α-cristobalite SiO2(101) with 4.9 single silanols per nm², Al atom (bonded to 3 Br, and to O of the surface) of intact adsorbed AlBr3, coverage 0.61 per nm²; HSE06 ΔSCF on r²SCAN+rVV10 geometries (remark: not checked against measurements); core-level Al 2p3/2 binding-energy shift (relative to Al bonded to 3 Br in gaseous AlBr3): -1.37 eV
reaction Al(CH3CH(CH2)CH3)(CH2CHCH2)* → Al(CH3CH(CH2)CH3)* + CH2CHCH2* on Al/Rh-terminated RhAl(110); RPBE//rev-vdW-DF2 (remark: this method puts whole depositions too far uphill); reaction energy (each species adsorbed separately): -0.49 eV